We ran transition-state theory on r2SCAN+rVV10 on bis(cyclopentadienyl)dihydridomolybdenum adsorbed on a full inhibitor layer of acetic acid (bound by AcOH → C2H3O2* + ½ H2; 7.4 per nm²) on bare W(110) surface (1.48 nm² surface unit cell, gas-phase pressure of 10 Pa) (remark: not checked against measurements; with estimated vibrations) and found that its log10 θ_eq of the intact molecule at 250 °C, neglecting reactions is -9.0. When MoCl5 adsorbed on dried a-SiO2 with strained, exposed Si sites and 1.4 free OH/nm² (1.45 nm² surface unit cell, gas-phase pressure of 10 Pa) is calculated with transition-state theory on optB88-vdW//r2SCAN+rVV10 (remark: not checked against measurements; one patch of a glass that a learned potential made; the slab has a lower form), the log10 θ_eq of the intact molecule at 250 °C, neglecting reactions is -5.3. We ran transition-state theory on HSE06-D3(BJ)//r2SCAN+rVV10 on (cyclopentadienyl)tris(dimethylamido)hafnium adsorbed on a full inhibitor layer of acetylacetone (enol) (bound by Hacac + NH2* → C5H7O2* + NH3; 3.4 per nm²) on amorphous Si3N4 with 4.3 NH2 and 4.3 NH per nm² (1.16 nm² cell, gas at 10 Pa) (remark: not checked against measurements; one patch of a glass that a learned potential made; the slab has a lower form; with estimated vibrations) and found that its log10 θ_eq of the intact molecule at 250 °C, neglecting reactions is -11.5. We ran transition-state theory on rev-vdW-DF2//r2SCAN+rVV10 on tricarbonyl(trimethylenemethane)ruthenium adsorbed on a full inhibitor layer of benzotriazole (bound by benzotriazole → C6H5N3*; 1.9 per nm²) on bare Ru(0001) surface (1.57 nm² surface unit cell, gas-phase pressure of 10 Pa) (remark: not checked against measurements; with estimated vibrations) and found that its log10 θ_eq of the intact molecule at 250 °C, neglecting reactions is -8.1. When tetrakis(dimethylamido)molybdenum adsorbed on a full inhibitor layer of acetylacetone (enol) (bound by Hacac + OH* → C5H7O2* + H2O; 3.6 per nm²), less one molecule per cell, on amorphous Al2O3 surface with an OH density of 7.2 nm⁻² (1.11 nm² surface unit cell, gas-phase pressure of 10 Pa) is calculated with transition-state theory on rev-vdW-DF2//r2SCAN+rVV10 (remark: not checked against measurements; one patch of a glass that a learned potential made; the slab has a lower form; with estimated vibrations), the log10 θ_eq of the intact molecule at 250 °C, neglecting reactions is -9.6. We ran transition-state theory on optB88-vdW//r2SCAN+rVV10 on (cyclopentadienyl)tris(dimethylamido)hafnium adsorbed on a full inhibitor layer of pivalic acid (bound by tBuCOOH → C5H9O2* + ½ H2; 3.4 per nm²), less one molecule per cell, on bare Cu(111) surface (1.48 nm² surface unit cell, gas-phase pressure of 10 Pa) (remark: not checked against measurements; the inhibitors move aside, over an unknown barrier; with estimated vibrations) and found that its log10 θ_eq of the intact molecule at 250 °C, neglecting reactions is -2.7. When (cyclopentadienyl)tris(dimethylamido)hafnium adsorbed on a full inhibitor layer of butyl(dimethylamino)dimethylsilane (bound by SiMe2(nBu)(NMe2) + H* → SiC6H15* + C2H7N; 2.5 per nm²), less one molecule per cell, on amorphous HfO2 surface with an OH density of 6.7 nm⁻² (1.19 nm² surface unit cell, gas-phase pressure of 10 Pa) is calculated with transition-state theory on r2SCAN+rVV10 (remark: not checked against measurements; one patch of a glass that a learned potential made; with estimated vibrations), the log10 θ_eq of the intact molecule at 250 °C, neglecting reactions is -6.9. We ran transition-state theory on r2SCAN+rVV10 on bis(ethylbenzene)molybdenum adsorbed on a full inhibitor layer of butanal (bound by butanal → C4H7O* + ½ H2; 5.6 per nm²), less one molecule per cell, on bare TiN(100) (1.78 nm² cell, gas at 10 Pa) (remark: not checked against measurements; with estimated vibrations) and found that its log10 θ_eq of the intact molecule at 250 °C, neglecting reactions is -6.5.